DFT results

compound & case & theory & remark & base-10 logarithm of the reaction probability per incident gas molecule at 300 °C, if not blocked by the layer \\
\hline
reaction Si$_3$H$_8$* → SiH$_3$SiH$_2$* + SiH$_3$* on the Co/Si termination of CoSi(100) precovered by Cl at 8.5 per nm² & in-plane cell area 1.17 nm² & harmonic transition-state theory on r2SCAN+rVV10//rev-vdW-DF2 & the same calculation in rev-vdW-DF2 missed its lab check on clean surfaces' barriers; the surface itself rearranges; the energy of spin polarization is rev-vdW-DF2's; no saddle, and the path may rise further; the slab's lower magnetic state isn't used & -25.6 \\